DFT results

Q: What does DFT (LDA) give for Ir1 Re7 (P6̄m2)?
A: The R(58.4 nm) from TDDFT is 46.3 %, the R(30.4 nm) from TDDFT is 0.23 %, the attenuation length at a wavelength of 58.4 nm from time-dependent DFT is 4.0 nm and the attenuation length at a wavelength of 30.4 nm from time-dependent DFT is 29.0 nm.

Task: estimate the DFT-PBEsol result for Ca3 K1 N12 (P6/mmm).
Answer: lowest plasma frequency ωp along any direction 2.00 eV, intraband plasma frequency maximised over crystal directions 2.32 eV, square root of the Fermi-surface average of v_F² 2.21 10⁵ m/s, electron mean free path–resistivity product λρ_0 24.9 10⁻¹⁶ Ω m², minimum ρλ over the transport axes 24.3 10⁻¹⁶ Ω m² and ρλ along the worst axis 25.2 10⁻¹⁶ Ω m²